[r²SCAN] alpha-quartz GeO2 (space group P3121), Al on Ge's site next to F on O's site, charge 0 (remark: such values missed their lab check): initial-state E_B(defective) − E_B(pristine) for Ge 2p, averaged over 2 atoms 3.5 Å from the defect center = -0.35 eV, initial-state O 1s core-level binding energy shift relative to the pristine crystal for an atom 3.6 Å from the defect center = 0.46 eV, initial-state O 1s core-level binding energy shift relative to the pristine crystal for an atom 3.7 Å from the defect center = 0.50 eV, initial-state O 1s core-level binding energy shift relative to the pristine crystal for an atom 3.8 Å from the defect center = 0.06 eV, initial-state O 1s core-level binding energy shift relative to the pristine crystal for an atom 4.1 Å from the defect center = -0.01 eV